First-principles data

r²SCAN run on Ti6CN2 (P42/mnm), Mo in dilute solid solution finished: E_sol(Mo_Ti) = 0.91 eV, E_sol(Mo_Ti) at the solubility limit = 1.09 eV, ΔV per Mo-for-Ti substitution = -0.9 Å3